First-principles data

When HfSnPb (C2/m) (2 + 2 superlattice) is calculated with DFT (r2SCAN), the mean distance from Sn to its 12 nearest neighbours is 3.246 Å and the mean distance from Pb to its 12 nearest neighbours is 3.292 Å.